When LaRhAsN [P4/nmm] is calculated with DFT (r2SCAN), the magnetic moment is 0.0 μB/atom.
We ran r2SCAN+rVV10 on monoclinic Cs$_{3}$SnCl$_{6}$ [P2$_{1}$/c, #14] and found that its magnetic moment is 0.0 μB/atom.
We ran DFT (r2SCAN) on triclinic Sc$_{13}$Ga$_{2}$ [P$\bar{1}$, #2] and found that its magnetic moment is 0.0 μB/atom.
We ran r2SCAN+U+rVV10 on PbV(OH)2F3 [P-1] and found that its magnetic moment is 0.0 μB/atom.
When K3Tl2NpS6 [C2/m] is calculated with r2SCAN+rVV10, the magnetic moment is 0.0 μB/atom.
When rhombohedral LaSc$_{2}$Ni$_{9}$ [R$\bar{3}$m, #166] is calculated with DFT (r2SCAN), the magnetic moment is 0.1 μB/atom.
When monoclinic SrFeGe$_{2}$ [P2$_{1}$/m, #11] is calculated with DFT (r2SCAN), the magnetic moment is 0.0 μB/atom.
We ran DFT (r2SCAN) on tetragonal MnAg$_{2}$Au [I4/mmm, #139] and found that its magnetic moment is 0.0 μB/atom.